Calculated properties

## BaFeF₄ (space group #36), (010) surface plane
r2SCAN results
valence band maximum below the vacuum level: 3.60 eV

## FeAlO₃ (space group #148), (0001) surface plane
r2SCAN results
valence band maximum below the vacuum level: 5.24 eV

## Ag₂SiS₃ (space group #14), (001) surface plane
r2SCAN+rVV10 results
valence band maximum below the vacuum level: 5.73 eV

## realgar (As4S4) (space group P21/c), (11-1) surface
r2SCAN+rVV10 results
valence band maximum below the vacuum level: 5.67 eV

## NaSbI4 (space group P2/c), (100) surface
r2SCAN+rVV10 results
valence band maximum below the vacuum level: 6.36 eV

## LiBaLuS₃ (space group #12), (100) surface plane
r2SCAN results
valence band maximum below the vacuum level: 5.20 eV